Computed values

PET-MAD-S 1.6 (machine-learned potential) gives PtSnO2 (No. 166) a lowest optical phonon frequency at Γ (imaginary shown as negative) of 90.50 cm^-1.
GFN1-xTB (tight binding) predicts that alpha-Ge has a bulk elastic modulus of 69 GPa. When Ge (Fd-3m) is measured, the bulk modulus is 77.2 GPa (isothermal).
MACE-MPA-0 (machine-learned potential) predicts that Mo2VN3 (Cmc21) has a bulk elastic modulus of 346 GPa.
MACE-MPA-0 (machine-learned potential) gives Mg3ZnO4 (Pm-3m) a Voigt–Reuss–Hill shear modulus of 99.90 GPa, a Hill-averaged Young's modulus of 247.1 GPa, an energy relative to the P3m1 phase of -33.73 meV per atom, a ν_VRH of 0.237, a longitudinal acoustic velocity (polycrystalline average) of 8.218 km/s and a polycrystalline transverse sound velocity of 4.826 km/s.
GGA-PBEsol predicts that a 2D form of PtSSe (remark: doubtful) has a valence band maximum below the vacuum level of 6.3 eV.
PET-OMat-S (machine-learned potential) gives hcp Pd (P63/mmc) (remark: without LO-TO splitting) a highest optical phonon frequency at Γ of 205 cm^-1.
MS2 gives LaYTi2O6 (No. 123) (remark: doubtful: it includes the strain energy of another functional's geometry) a heat of formation of -3.3 eV atom⁻¹.
GGA-PBE predicts that Ca4AsNbS8 (No. 12) has a volumetric mass density of 2.940 g/cm³, a nearest-neighbor distance averaged over all atoms of 2.555 Å, an a-axis lattice constant of 15.14 Å, a length of lattice vector b of 4.824 Å, a c lattice constant of 9.510 Å and a β angle of the conventional unit cell of 108.0 °.
GGA-PBE predicts that Si2GeC (P-4m2) has an average DOS within approximately ±0.2 eV of the Fermi level of 0.197 states/eV per atom and a mean Fermi speed of 4.924 10⁵ m/s.
r2SCAN meta-GGA predicts that SrLaGaO4 (No. 107) has a mean atomic volume of 13 Å^3/atom.
HSE06@PBE predicts that W2MoO9 (P-3m1) (-0.8% uniaxial strain along [0001]) has a computed lowest direct band-gap energy E_dir of 2.157 eV.
PET-OMAD-S (machine-learned potential) predicts that C40 TaSi2 (-3% uniaxial strain along [1-100]) has an elastic strain energy of 13.21 meV per atom and a uniaxial stress (tension positive) of -10.25 GPa.